Simulation summary

Task: estimate the r2SCAN result for K2CdGeO4 (I-4).
Answer: lowest zone-centre optic mode frequency (negative when imaginary) 78.69 cm^-1, mean electronic dielectric constant ε∞ 3.029, orientationally averaged refractive index in the long-wavelength limit 1.740 and birefringence n∥ − n⊥ relative to the optic axis -0.036

Q: What does HISS give for Sr2BiSbO6 (R-3)?
A: The lowest zone-centre optic mode frequency (negative when imaginary) is 72.43 cm^-1.

Q: What does PBEsol give for Mg2TiZn6 (P6/mmm)?
A: The lowest zone-centre optic mode frequency (negative when imaginary) is 68.99 cm^-1, the ab-plane electron-phonon resistivity at 300 K is 27.13 uOhm cm, the e-ph resistivity at 300 K (I ∥ c) is 19.22 uOhm cm, the EPC constant λ is 0.570 and the mean free path of electrons at 300 K is 5.267 nm.

Task: estimate the r2SCAN result for Ca4As2ClBr (P2/m).
Answer: lowest zone-centre optic mode frequency (negative when imaginary) 58.92 cm^-1

Q: What does PBEsol give for orthorhombic Ba2ScO3 (Immm) (+1.5% uniaxial strain along [001])?
A: The lowest zone-centre optic mode frequency (negative when imaginary) is 82.10 cm^-1.

Task: estimate the MACE-MPA-0 (machine-learned potential) result for rhombohedral Cd4SSe2Te (R3m) (+1% biaxial strain in the (10-10) plane).
Answer: lowest zone-centre optic mode frequency (negative when imaginary) 26.32 cm^-1

Q: What does PBEsol give for tetragonal Mg2SSe (P-4m2)?
A: The lowest zone-centre optic mode frequency (negative when imaginary) is 96.48 cm^-1, the lattice thermal conductivity at 300 K, averaged over x, y and z is 15.05 W/mK, the lattice thermal conductivity κ⊥ (normal to c) at 300 K is 16.27 W/mK, the c-axis component of the lattice thermal conductivity tensor at 300 K is 12.62 W/mK and the orientation-averaged phonon thermal conductivity at 300 K for isotopically pure material is 15.95 W/mK.

Q: What does HSE06 give for cubic CaMgAgLa (F-43m)?
A: The lowest zone-centre optic mode frequency (negative when imaginary) is 67.25 cm^-1.

Task: estimate the PBEsol result for orthorhombic GaAlB2P4 (Amm2).
Answer: lowest zone-centre optic mode frequency (negative when imaginary) 101.7 cm^-1

Q: What does PBEsol give for LiPd2Ni9 (P-3m1)?
A: The lowest zone-centre optic mode frequency (negative when imaginary) is 105.9 cm^-1.

Q: What does optB88-vdW give for HfSeTe (P3m1) (+2% biaxial strain in the (0001) plane)?
A: The lowest zone-centre optic mode frequency (negative when imaginary) is 84.56 cm^-1.

Q: What does PET-OMAD-S (machine-learned potential) give for cubic MgMo2O4 (Fd-3m)?
A: The lowest zone-centre optic mode frequency (negative when imaginary) is -385.6 cm^-1.